Crystal; Space group; Functional; Remark; Enthalpy of mixing ΔH_mix from the Pm-3m end members BaSnO3 and BaPbO3 [meV atom⁻¹]
Ba2SnPbO6; Fm-3m; SevenNet-l3i5 (machine-learned potential); doubtful: the cell and its end members may not have kept one structure; 7.865